Calculated properties

In₄Se₃S (Pmn2₁); PET-MAD-S 1.6+D3(BJ) (machine-learned potential); cell volume per atom: 28.6 Å³/atom
niobium manganese cobalt antimonide (Nb₂MnCoSb₂) (R3m), substitutional nickel impurity at the cobalt site (NiCo), 1 in every 4 substituted; SevenNet-0 (machine-learned potential); substitutional energy: 0.10 eV
α-Rh₂O₃; PBE; cell volume per atom: 11.0 Å³/atom
α-Ga₂O₃, neutral missing oxygen atom (VO), 40-atom supercell, O-rich conditions; r2SCAN; ΔEf: 5.23 eV
cadmium zinc aluminum oxide (CdZnAl₄O₈) (Cm), neutral missing oxygen atom (VO) (site 8 of 8), supercell of 28 atoms; PBEsol; avg. 1NN radial relaxation around the defect (+ outward, − inward): -0.101 Å; largest atomic shift in the host crystal: 0.457 Å
CaGa₂GeTe (P6₃mc), neutral gallium-on-tellurium antisite defect (GaTe), 30-atom supercell, elemental reference states; MACE-MPA-0 (machine-learned potential); ΔEf: 1.11 eV
lautite (CuAsS), (010) face, 3.8 Å thick film; PBE; mean nearest-neighbour (NN) spacing: 2.227 Å; film thickness measured between the outermost atomic centers: 2.138 Å; minimum interatomic distance: 2.205 Å
Ga₂NAs (R3m); PBE; lattice constant a: 3.633 Å; c lattice constant: 18.25 Å; theoretical density: 5.454 g/cc; mean nearest-neighbour (NN) spacing: 2.116 Å; minimum interatomic distance: 1.966 Å
α-PbO2-type SnO₂(100) surface, 4.7 Å thick film; r2SCAN; surface energy per unit area: 1.85 J m-2
rock-salt PbTe(001) surface (Fm-3m), 16.1 Å thick film; HSE06@PBE; computed bandgap energy: 1.10 eV; vs lab value: bulk PbTe (cubic, Fm-3m): band gap 0.31 eV (298 K)
molybdenum vanadium silicide (MoV₄Si₃) (I4/mcm); PET-MAD-S 1.6 (machine-learned potential); single-crystal elastic constant C44: 86.05 GPa; highest phonon frequency at q = 0 for the cell used in the calculation: 510.3 cm-1; Poisson's ratio (Voigt–Reuss–Hill average): 0.249; longitudinal wave velocity of the polycrystalline aggregate: 7.572 km/s; polycrystalline transverse sound velocity: 4.379 km/s; elastic Debye temperature θD: 611.3 K
tantalum carbide (TaC) (P6₃mc), neutral tantalum self-interstitial (Taᵢ), 32-atom supercell, Ta-rich conditions; LDA (remark: doubtful: it includes the strain energy of another functional's geometry); ΔEf: 2.40 eV
MgCdSSe (P3m1); PBEsol; εs: 8.5
graphite (C) (P6₃/mmc), neutral monovacancy (VC) (site 2 of 2), supercell of 36 atoms; SCAN; total magnetic moment per cell: 2 μ_B; maximum local spin moment: 0.259 μ_B
lithium vanadium oxide (Li₂VO₃) (Cc); r²SCANh; net spin moment: 0.17 μB per atom
intermetallic Fe₃Co₂, (0001) film, ~8 Å slab cut parallel to {111} of the cubic parent structure, with Mn occupying the outermost Co sites; LDA; DOS within ~0.2 eV of EF: 1.395 states/eV per atom; spin polarisation near the Fermi level: -38.00 %; maximum local spin moment: 3.644 μ_B